Computed values

| crystal | symmetry | system | functional | remark | result |
|---|---|---|---|---|---|
| subsurface S migration toward the (111) surface of Rh | - | S areal density 1.8 nm⁻², from the energetically preferred site 2.15–4.3 Å below the surface to that in the top 2.15 Å | r2SCAN+rVV10 on rescaled rev-vdW-DF2 geometries | not checked against measurements; the slab may have a lower magnetic state; the saddle leads to a state with a displaced host atom | overall ΔE‡ (no ZPE correction) 0.77 eV |
| amorphous ternary oxide containing gallium and zinc in a mole ratio of 1 to 2 | - | O atom (neighbours Ga at 1.86 Å (which has 4 O), Zn at 2.01 Å (3 O), Zn at 2.05 Å (4 O), Zn at 2.15 Å (4 O); 2.57 Å from the defect) at an O vacancy holding one H (charge -1; as H on metal; the missing O was bonded to 1 Ga and 3 Zn; nearest metals Zn at 1.5 Å, Zn at 1.6 Å, Zn at 1.8 Å, Zn at 2.0 Å and Zn at 3.3 Å) | r²SCAN | not checked against measurements; a learned potential made the glass; metals trap two of the electrons, and in HSE06 such forms are almost never as stable as charge +1; without the cell's charged background, about 0.2 eV higher per unit of positive charge; with the core hole its sign may differ | O 1s binding energy shift without final-state effects, relative to the O average in the defect-free film 0.38 eV; ΔEB(O 1s, initial state) with respect to the same site in the defect-free cell 0.63 eV |
| the second transition state in the aqueous cleavage of the Si-N bond of Si(OH)3-NHSi(CH3)3 (a cluster model of SiCN) by H3PO4 | - | 3 further explicit waters, etchant at 1 mol/L, associative path; at this point: Si-N breaks and H transfer | B3LYP-D4/C-PCM | - | distance between the central Si and the leaving N 2.457 angstrom; imaginary frequency (absolute value) 119 cm⁻¹ |
| cleavage of the ZnCl–GeH3 bond in gas-phase Zn(GeH3)Cl | - | - | CCSD(T)//ωB97X-D3(BJ) | not checked against measurements | energy required to break the bond at T = 0 K 3.05 eV |
| homogeneous gas reaction in which PtCl2(CO) oxidatively adds HCl to afford PtHCl3(CO) | - | - | ωB97X-D3(BJ) | - | ΔS_rxn at 298 K and 1 bar -141.0 J/(mol K); ZPE contribution to the enthalpy of reaction 7.2 kJ/mol |
| SiC | P6_3mc | single Shockley fault with Zhdanov notation (3,1) on (0001), 4H, Zhdanov sequence towards the Si face, in-plane biaxial compression of 2%, periodic images of the fault 51 Å apart | HSE06 on r2SCAN geometries | not checked against measurements | computed band gap of the perfect crystal 2.986 eV |
| GaAs (F-43m) with Zn replacing 3.12% of the Ga atoms (6.9×10²⁰ cm⁻³) | - | neutral dopants in a periodic supercell, undoped r2SCAN lattice parameters, without SOC | LAK on r2SCAN geometries | the same calculation in HSE06 missed its lab check | computed change in Eg on adding as many holes to the undoped host in jellium 0.000 eV; increase in the optical gap ΔEg,opt (undoped host, equal hole density in jellium) 0.414 eV; optical effective mass of the undoped host with the same number of holes in a jellium background 0.427 m0; unscreened free-carrier plasma energy of the dopant-free host under p-type jellium doping to the same carrier concentration 1.49 eV |
| the reaction Ru(cod)* → Ru* + cod* on Ru(0001) | - | cod: 1,5-cyclooctadiene | r2SCAN+rVV10//rev-vdW-DF2 | the same calculation in rev-vdW-DF2 missed its lab check; DFT didn't follow the whole path | activation barrier relative to the adsorbed reactant 1.44 eV |
| SrPd5 | P6/mmm | - | RPBE + Boltzmann transport | the same calculation in r2SCAN missed its lab check | ρa(673 K), phonon-limited 55.4 uOhm cm; electron-phonon resistivity at 673 K along [001] 44.0 uOhm cm; orientationally averaged phonon-limited resistivity at 673 K 51.0 uOhm cm |
| wurtzite Al0.75Sc0.25N with Hf on 6.25% of the cation sites and compensating vacancies on 2.08% of the cation sites | - | (0001) film at +1% biaxial strain, one quasi-random Al32Sc12Hf3N48 cell | r²SCAN | not checked against measurements | a-axis length 3.309 angstrom; lattice constant c 4.884 angstrom |
| Re | P63/mmc | H trapped at a vacancy | r2SCAN+rVV10 on rescaled r2SCAN geometries | not checked against measurements | log10 of the vacancy-to-host-atom ratio at which half of the hydrogen is trapped at 100 °C -5.5; log10 of the vacancy-to-host-atom ratio at which half of the hydrogen is trapped at 400 °C -3.1; log10 of the vacancy-to-host-atom ratio at which half of the hydrogen is trapped at 800 °C -2.0 |
| activated complex of the gas-phase reaction in which SiH2Cl2 silylates TaF5 to yield Ta(SiHCl2)F4 and HF | - | singlet pathway | ωB97X-D3(BJ) | - | length of the developing hydrogen–fluorine bond 1.06 angstrom; Mayer bond order of the incipient H···F bond 0.60 |
| gas-phase ion-pair formation e⁻ + BCl3(py) → BCl3⁻ + pyridine⁺ + e⁻ | - | py: pyridine | ωB97M-V//ωB97X-D3(BJ) | not checked against measurements | minimum energy thermochemically required for the reaction at 0 K 9.84 eV |
| amorphous indium gallium zinc oxide with an atomic ratio of In:Ga:Zn = 3:2:1 | - | O atom (bonded to 1 In, 1 Ga and 2 Zn; to 1 In, 1 Ga and 1 Zn without the defect; 2.77 Å from the defect) at interstitial H (charge -1; as a hydroxyl; nearest metals Zn at 2.3 Å, Ga at 2.5 Å, In at 2.7 Å, In at 2.7 Å and In at 2.7 Å) | LAK on r2SCAN geometries | such values missed their lab check; a learned potential made the glass; it may ionize in a larger cell; metals trap two of the electrons, and in HSE06 such forms are almost never as stable as charge +1; includes a lasting rearrangement of the glass | nuclear quadrupole coupling constant C_Q of ¹⁷O 2.79 MHz |
| gaseous W(CO)(N2) | - | name: carbonyl(dinitrogen)tungsten | CCSD(T)//ωB97X-D3(BJ) | not checked against measurements; a ground state's spin is unsure; lacks the spin-orbit correction; not a one-electron transition, so may not be a spectrum's first strong band | EA_vert 1.05 eV |
| NiBe intermetallic | Pm-3m | - | HSE06 | not checked against measurements; the lattice has imaginary phonons at 295 K in one or more functionals | resistivity–mean free path product, constant-λ approximation 9.01 ×10⁻¹⁶ Ω m² |
| Si2N2O | Cmc2_1 | Ge atom occupying a Si lattice site (Ge_Si), charge -1, spin 1/2, about C1 symmetry, nucleus: N with 2 Si at 1.70 Å and 1 Ge at 1.93 Å, 1.93 Å from the atom with the most spin | DD-PBE0 on HSE06 geometries | this charge is never the stable one | ¹⁴N isotropic hyperfine coupling constant 11.6 MHz; nitrogen-14 anisotropic hyperfine parameter (A∥ − a)/2 0.95 MHz; ¹⁴N nuclear quadrupole coupling constant -2.48 MHz; Voronoi spin population of the atom 0.020 electrons |
| H interstitial near the nitrided SiO2/4H-SiC interface on the polar faces | - | 4.9 Å into the 4H-SiC from interface 1, the Si face, (0001), of 4H-SiC against nitrided SiO2, bonded to 1 C + 1 Si at charge +1, bonded to 4 Si at charge -1, Fermi level at the VBM of 4H-SiC, against H2 molecules | HSE06 | one site in one model; its depth differs with its charge; not checked against measurements | defect formation energy in charge state -1 4.18 eV |
| clean surface of Al2O3 in the amorphous phase | - | surface Al atom (bonded to 5 O; 0.9 Å below the surface's top heavy atom) | r2SCAN ΔSCF on r2SCAN+rVV10 geometries | one small patch, and a learned potential made the glass | Al 2p3/2 binding energy shift relative to the substrate peak -0.22 eV; Al 2p3/2 core-level shift excluding final-state screening, relative to the same line of the substrate -0.47 eV; final-state (screening) contribution to the Al 2p3/2 binding energy shift from the substrate line 0.25 eV |
| niobium copper silicide Nb5Cu4Si4 | I4/m | r2SCAN-optimized geometry | PBEsol + Boltzmann transport with a constant relaxation time | the same calculation in r2SCAN missed its lab check on Hall coefficients for a constant mean free path | ordinary Hall coefficient for B ∥ a and ωcτ ≪ 1 at 295 K (RH < 0 for electrons) -0.210 ×10⁻¹⁰ m³/C; ordinary Hall coefficient R0 in the low-field limit (T = 295 K, H ∥ c, negative for electrons) -13.8 ×10⁻¹⁰ m³/C; orientation-averaged normal Hall coefficient at 295 K (low field, negative for n-type conduction) -4.74 ×10⁻¹⁰ m³/C |
| wurtzite AlN alloyed with Gd at 33.3% of the cation sites | - | (0001) film, +3% biaxial strain, one Al32Gd16N48 SQS | r2SCAN+rVV10 | - | average QTAIM atomic charge of Al 2.47 e; average QTAIM atomic charge of Gd 1.87 e; average QTAIM atomic charge of N -2.27 e |
| P substituting for Co at the Σ11 (113)[1-10] symmetric tilt grain boundary in fluorite CoSi2 | - | areal solute density 2.13 atoms/nm² | r2SCAN + Landauer transport | this method missed its lab check on pure metals' clean boundaries; may not be converged | increase in resistance-area product over the clean boundary 0.1 fΩ m²; areal resistance 2.08 fΩ m²; mean reflection coefficient for electrons 62.5 %; specific Landauer conductance (per unit area) 0.3002 ×10¹⁵ S/m² |
| asymmetric (1 0 1)/(4 3 -5) GB (θ = 44°) in Ru2Al3 with the Os2Al3 structure | - | - | r²SCAN | not checked against measurements | grain boundary energy (γgb) 1.71 J/m² |
| gaseous GaH(NEtMe)⁻ | - | anion of: (ethylmethylamido)hydridogallium | ωB97M-V//ωB97X-D3(BJ) | - | spin degeneracy of the electronic ground state 1 |